First-principles data

RPBE+D3 predicts that a sheet of Sn3SSe5 (R3) (2 layers) (remark: doubtful) has an E_vac − E_VBM of 6.2 eV.

HSE06@PBE gives a two-dimensional crystal of HfZrS4 (C2/m, monoclinic) (number of layers: 2) a theoretical energy gap of 2.1 eV.

PBEsol gives the (001) surface of CrB-type CaSi (Cmcm) (7.8 Å film) a DOS within ~0.2 eV of EF of 0.486 states/eV per atom.

PBE gives the (10-10) face of NbAl5 (P6322, hexagonal) (4.3 Å thick film) an average nearest-neighbor distance of 2.707 angstrom, a film thickness measured between the outermost atomic centers of 2.892 angstrom and a smallest interatomic separation of 2.679 angstrom.